Computed values

According to DFT (PBE), SrHfZn3CdSb4 (Pm) (remark: doubtful: it includes the strain energy of another functional's geometry) has a SrHfZn$_4$Sb$_4$–SrHfCd$_4$Sb$_4$ mixing energy (P2/m endmembers as reference) of 3.518 meV/atom.